Simulation summary

Within r2SCAN+rVV10, Dy₃TiBi₅ (Pbcm) is found to have a ρ_calc of 10.19 g/cm³, an energy relative to the most stable decomposition products of 144 meV/atom and a total DOS at the Fermi energy of 0.55 per eV per atom.

Within PBE, EuRe4Si2 (Cmmm) is found to have a ρ_calc of 13.17 g/cm³, an energy relative to the most stable decomposition products of -33 meV/atom, a cohesive energy of 6.39 eV atom⁻¹ and a total DOS at the Fermi energy of 0.80 per eV per atom.